Computed values

Cd3Zn2TeSe4 in Imm2
functional: NEVPT2
Co²⁺ ⁴A_2 → ⁴T_1(F) transition energy: 0.685 eV
E(⁴T_1(P)) of Co²⁺: 2.26 eV

monoclinic ordered Mg0.8Zn0.2Se in P2_1
functional: NEVPT2
Co²⁺ ⁴A_2 → ⁴T_1(F) transition energy: 0.722 eV
E(⁴T_1(P)) of Co²⁺: 2.30 eV